Computed values

We ran r2SCAN+rVV10 on Ca₄Ga₃Ni [Pmm2] and found that its magnetic moment per atom is 0.0 Bohr magnetons per atom.
We ran DFT-r2SCAN on Fe₃Ni₁₂W [P4/mmm] (remark: the magnetic order is undecided) and found that its magnetic moment per atom is 0.0 Bohr magnetons per atom.
We ran DFT-r2SCAN on hollandite-type O₈RbV₄ and found that its magnetic moment per atom is 0.4 Bohr magnetons per atom.
When BaPt [R-3m] is calculated with r2SCAN+rVV10, the magnetic moment per atom is 0.0 Bohr magnetons per atom.
When AsTe₅Zr₄ [R3̄m] is calculated with DFT-r2SCAN, the magnetic moment per atom is 0.0 Bohr magnetons per atom.
When Ca₁₆F₇N₈Se [P1̄] is calculated with DFT-HSE06 (remark: the magnetic order is undecided), the magnetic moment per atom is 0.0 Bohr magnetons per atom.
We ran HSEsol on Ga₂SnTe [I4̄2d] and found that its magnetic moment per atom is 0.0 Bohr magnetons per atom.
When NiZn15Sn16Sb16As16 [P1] is calculated with r2SCAN+rVV10, the magnetic moment per atom is 0.0 Bohr magnetons per atom.